{"formula": "Ti6Zn2As", "sg": "P-62m", "xc": "PBEsol", "volume [Å³/atom]": 16}
{"formula": "VGaF6", "sg": "R-3", "case": "+2.25% biaxial strain in the (0001) plane", "xc": "HSE12s", "volume [Å³/atom]": 13}
{"formula": "MnRuRhGe", "sg": "F-43m", "xc": "MACE-MPA-0 (machine-learned potential)", "volume [Å³/atom]": 14}
{"formula": "In3BiTe4", "sg": "I4/mmm", "xc": "HSE06", "volume [Å³/atom]": 31}
{"formula": "Y2GeBr2", "sg": "R-3m", "xc": "PET-OMat-S+D3(BJ) (machine-learned potential)", "volume [Å³/atom]": 28}
{"formula": "B3 MgSe", "xc": "vdW-DF", "volume [Å³/atom]": 28}
{"formula": "MgZnO2", "sg": "P-4m2", "xc": "LDA", "volume [Å³/atom]": 11}
{"formula": "In2Al2N3As", "sg": "Cmm2", "case": "1.5 GPa", "xc": "HSE12", "volume [Å³/atom]": 15}
{"formula": "Ti6Al3C2N", "sg": "Cm", "case": "-1.2% biaxial strain in the (010) plane", "xc": "r2SCAN", "volume [Å³/atom]": 13}
{"formula": "ilmenite ZnSnO3", "xc": "MACE-MPA-0 (machine-learned potential)", "volume [Å³/atom]": 12}
{"formula": "ZrTaW8", "sg": "P-1", "xc": "r2SCAN", "volume [Å³/atom]": 17}
{"formula": "Ti2SiO", "sg": "R3m", "xc": "LDA+U", "volume [Å³/atom]": 12}